Calculated properties

- TaNb3N4 (Cm): revTPSS (remark: doubtful: it includes the strain energy of another functional's geometry) energy of formation -1.21 eV per atom
- LaAgAuGa2 (P4/nmm): MACE-MPA-0 (machine-learned potential) energy of formation -0.53 eV per atom
- Cd3SnSTe3 (P3m1): PET-OMat-S (machine-learned potential) energy of formation -0.41 eV per atom
- strontium silver germanide (SrAg4Ge3) (P4/mmm): SCAN+rVV10 (remark: doubtful: it includes the strain energy of another functional's geometry) energy of formation -0.19 eV per atom